First-principles data

Compound, Symmetry, System, Functional, Remark, Result
trigonal AlCu₂ScO₄, No. 164, -, GW (G₀W₀@PBE), -, calculated band gap 3.2 eV
cubic RuTe₂, No. 205, +1% (001) biaxial strain, DFT-PBE, doubtful: the gap is so narrow that the bands may be crossed or inverted, calculated direct band gap 0.345 eV